Au2Mg in #139 by r²SCAN+rVV10 -> ω_p (E ∥ a) 7.90 eV, plasma energy along the b direction 7.90 eV, unscreened plasma frequency along c 8.72 eV, highest Drude plasma frequency along any direction 8.72 eV
Nb2AuSe6 in #12 by r²SCAN+rVV10 -> ω_p (E ∥ a) 0.90 eV, plasma energy along the b direction 3.46 eV, unscreened plasma frequency along c 0.96 eV, highest Drude plasma frequency along any direction 3.46 eV
In3Bi2S7 in #36 by r²SCAN+rVV10 -> ω_p (E ∥ a) 1.23 eV, plasma energy along the b direction 1.06 eV, unscreened plasma frequency along c 2.18 eV, highest Drude plasma frequency along any direction 2.18 eV
ZrLiS2 in #166 by r²SCAN+rVV10 -> ω_p (E ∥ a) 5.16 eV, plasma energy along the b direction 5.16 eV, unscreened plasma frequency along c 1.79 eV, highest Drude plasma frequency along any direction 5.16 eV
CoNaAs in #129 by r²SCAN+rVV10 -> ω_p (E ∥ a) 3.23 eV, plasma energy along the b direction 3.23 eV, unscreened plasma frequency along c 1.64 eV, highest Drude plasma frequency along any direction 3.23 eV
Sn4TlS8 in #12 by r²SCAN+rVV10 -> ω_p (E ∥ a) 2.74 eV, plasma energy along the b direction 2.75 eV, unscreened plasma frequency along c 1.82 eV, highest Drude plasma frequency along any direction 2.75 eV
SnTa2Se4 in Imm2 by r²SCAN+rVV10 -> ω_p (E ∥ a) 2.87 eV, plasma energy along the b direction 1.11 eV, unscreened plasma frequency along c 1.81 eV, highest Drude plasma frequency along any direction 2.87 eV
Pd2Ta3 in #166 by r²SCAN+rVV10 -> ω_p (E ∥ a) 6.46 eV, plasma energy along the b direction 6.46 eV, unscreened plasma frequency along c 4.02 eV, highest Drude plasma frequency along any direction 6.46 eV
InZnPd in #63 by r²SCAN+rVV10 -> ω_p (E ∥ a) 7.49 eV, plasma energy along the b direction 5.00 eV, unscreened plasma frequency along c 6.25 eV, highest Drude plasma frequency along any direction 7.49 eV
AlNb2B6 in #191 by r²SCAN+rVV10 -> ω_p (E ∥ a) 6.01 eV, plasma energy along the b direction 6.01 eV, unscreened plasma frequency along c 4.97 eV, highest Drude plasma frequency along any direction 6.01 eV
HfLi2As2 in #164 by r²SCAN+rVV10 -> ω_p (E ∥ a) 1.11 eV, plasma energy along the b direction 1.11 eV, unscreened plasma frequency along c 0.47 eV, highest Drude plasma frequency along any direction 1.11 eV
Ag2SbTe in #187 by r²SCAN+rVV10 -> ω_p (E ∥ a) 6.24 eV, plasma energy along the b direction 6.24 eV, unscreened plasma frequency along c 7.31 eV, highest Drude plasma frequency along any direction 7.31 eV